Computed values

Crystal & Symmetry & Theory & Mean distance from Zr to its 3 nearest neighbours [Å] & Mean distance from Ti to its 3 nearest neighbours [Å] \\
\hline
ordered Hf$_2$Zr$_{0.5}$Ti$_{0.5}$N$_2$ & Pm, No. 6 & GGA-PBEsol & 2.256 & 2.168 \\